Q: What does PBEsol give for tetragonal AgFeRh$_4$AlGa in I$\bar{4}$m2?
A: The V/N is 13.7 Å³ per atom.

Q: What does WC give for Zr2TaRh in P4/mmm?
A: The average DOS within approximately ±0.2 eV of the Fermi level is 0.886 states/eV per atom and the mean Fermi velocity ⟨v$_F$⟩ is 3.619 10⁵ m/s.

Task: estimate the LDA result for the (001) facet of monoclinic NiCu in C2/m (thickness t = 15.4 Å) (remark: doubtful).
Answer: E$_{vac}$ − E$_F$ 4.57 eV

Q: What does r2SCAN give for the (10$\bar{1}$0) facet of hexagonal Pd$_2$Sn in P$\bar{6}$2m (thickness t = 12.8 Å)?
A: The E$_{vac}$ − E$_F$ is 4.62 eV.

Q: What does PBEsol give for a sulfur-for-oxygen substitution (S$_{O}$) in antiperovskite Sr$_3$SnO in Pm$\bar{3}$m (1 out of 7)?
A: The calculated ε(lowest unoccupied) − ε(highest occupied) is 0.000 eV.

Q: What does WC give for Sb substituting for Se in ZnAlAsSe in R3m (1 in 7)?
A: The calculated maximum gap around the Fermi energy is 1.271 eV and the calculated ε(lowest unoccupied) − ε(highest occupied) is 0.000 eV.

Task: estimate the HSE06 result for a neutral gallium-on-magnesium antisite defect (Ga$_{Mg}$) in tetragonal MgPd$_2$Ga in P4/mmm (32 atoms/cell).
Answer: average DOS within approximately ±0.4 eV of the Fermi level 0.335 states/eV per atom

Q: What does HSE06 give for a neutral S vacancy (site 2 of 4) in Mg3Zn3S4Se2 in Cm (36-atom cell, from the pure elements)?
A: The formation energy is 4.33 eV.